First-principles data

| Formula | Space group | System | Theory | Remark | Result |
|---|---|---|---|---|---|
| SnGe$_6$Se$_3$Te$_4$ | Cm, #8 | - | LDA | - | calculated largest spacing between adjacent energy levels near the Fermi level 0.248 eV; calculated electronic gap between occupied and empty levels 0.248 eV |
| Mg3CdZn3O7 | Cm | - | r²SCAN | - | calculated largest spacing between adjacent energy levels near the Fermi level 1.737 eV; calculated electronic gap between occupied and empty levels 1.737 eV |
| CaCdC2O6 | R-3 | Lu substituting for Ca, 1 in 4 | r²SCAN+rVV10 | - | calculated largest spacing between adjacent energy levels near the Fermi level 3.862 eV; calculated electronic gap between occupied and empty levels 0.000 eV |
| ScCuZrSe$_4$ | Imma, #74 | Sr replacing Sc, 1 in 4 | HSE06 | - | calculated largest spacing between adjacent energy levels near the Fermi level 0.600 eV; calculated electronic gap between occupied and empty levels 0.000 eV |
| SrTaF$_7$ | P2$_1$/m, #11 | Se replacing F (site 3 of 5), 1 in 28 | DD-r²SCANH | doubtful | calculated largest spacing between adjacent energy levels near the Fermi level 5.003 eV |
| Cs5Nb2S4Br9 | Immm | neutral Cs vacancy (6-fold site), 40-atom cell | r²SCAN+D3(BJ) | - | calculated largest spacing between adjacent energy levels near the Fermi level 1.881 eV; calculated electronic gap between occupied and empty levels 0.000 eV |
| SnGe2Si3N8 | R-3m | P substituting for N (next to 1 Ge and 3 Si), 1 in 16 | HSE06 | - | calculated largest spacing between adjacent energy levels near the Fermi level 1.751 eV; calculated electronic gap between occupied and empty levels 1.751 eV |
| RbZn4P3 | R-3m | neutral Zn vacancy (4-fold site), 32-atom cell | HSE06 | - | calculated largest spacing between adjacent energy levels near the Fermi level 1.069 eV; calculated electronic gap between occupied and empty levels 0.000 eV |